Calculations on CaNi₄Zn₂ (P4₂/mnm, no. 136) with DFT-r2SCAN yield a heat of formation of -0.16 eV per atom.